DFT results

hybrid DFT (HSE06) gives an oxygen–germanium divacancy (Va_O–Va_Ge) in rutile GeO₂ (space group P4₂/mnm) (charge -1, spin 1/2, about Cs symmetry, nucleus: Ge with 6 O at 1.78 to 1.95 Å, 3.34 Å from the atom with the most spin, mean of 2 alike) (remark: the isotropic part lacks core polarization) an isotropic ⁷³Ge hyperfine constant of 0.96 MHz and a ⁷³Ge axial hyperfine parameter b (defined by A∥ = a + 2b) of -0.08 MHz.